DFT results

trigonal ordered GaTe0.25Se0.5S0.25 [P3m1], Br-for-Te substitution, 1 out of 4
functional: PBE+D3(BJ)
remark: doubtful: the k-mesh, or the interpolation on it, may be too coarse
mean distance from the doped site to its 3 nearest neighbours: 2.636 Å

hexagonal PbAl5Ba5 [P-6m2], Ga-for-Al substitution (3-fold site), 1 out of 15
functional: r²SCAN
mean distance from the doped site to its 3 nearest neighbours: 2.687 Å
change in volume per atom: -0.486 %

hexagonal TiCuK2S4 [P-6m2], F-for-S substitution (next to 3 Cu), 1 out of 16
functional: GGA-PBEsol
mean distance from the doped site to its 3 nearest neighbours: 3.074 Å
change in volume per atom: 1.092 %

trigonal ordered In0.5Ga0.5Te [P3m1], Br-for-Te substitution (site 5 of 6), 16.7% Br doping
functional: r²SCAN+D3(BJ)
mean distance from the doped site to its 3 nearest neighbours: 2.968 Å
change in volume per atom: -3.098 %

rhombohedral Sn3ZrS8 [R-3m], Sb-for-S substitution (next to 2 Sn and 1 Zr), 12.5% Sb doping
functional: GGA-PBEsol
mean distance from the doped site to its 3 nearest neighbours: 2.523 Å
change in volume per atom: 10.34 %

monoclinic MoVNbO8 [Cm], F-for-O substitution (site 5 of 8), 12.5% F doping
functional: r²SCAN
mean distance from the doped site to its 3 nearest neighbours: 2.094 Å
change in volume per atom: 1.720 %

trigonal PtIrO4 [P-3m1], Cl-for-O substitution (next to 3 Pt), biaxial ε_∥ = -1.6% on (0001), 25% Cl
functional: PBE+D3(BJ)
remark: doubtful
mean distance from the doped site to its 3 nearest neighbours: 2.475 Å